According to DFT (PBEsol), ordered Ga0.75In0.25As0.5Sb0.5 in Pmm2, #25 has a bulk modulus B of 55 GPa.